Simulation summary

| compound | case | method | bond length from Hg to the ligand's sulfuryl O [Å] | bond length from Hg to hydroxide [Å] | shortest bond length from Hg to water [Å] | longest bond length from Hg to water [Å] |
|---|---|---|---|---|---|---|
| aqueous-phase [Hg(SO$_4$)(OH)(H$_2$O)$_2$]− | distorted seesaw, singlet, ligand bound by 1 sulfuryl O; ligand, in any protonation state: sulfate | B3LYP-D4/C-PCM with no outer waters | 2.069 | 2.016 | 2.735 | 2.787 |